Computed values

| compound | space group | system | functional | hole effective mass (harmonic mean over directions) [m0] | E_strained − E_unstrained [meV atom⁻¹] | uniaxial stress (+ tensile, − compressive) [GPa] |
|---|---|---|---|---|---|---|
| tetragonal Ti2HfBa3O9 | P4mm, #99 | uniaxial strain ∥ [001]: -3%, transverse dimensions constant | r2SCAN+rVV10 | 1.255 | 14.05 | -11.92 |